Crystal, Case, Functional, Remark, Energy of the segregated solute minus that of the solute on a substitutional site in bulk MoSi2 [eV]
Cu substituting for Si at the (112)[1-10] symmetric tilt grain boundary in C11b MoSi2, "substituting for Si 1.1 Å from the boundary plane, one solute atom per 0.82 nm²", r²SCAN, not checked against measurements, -0.68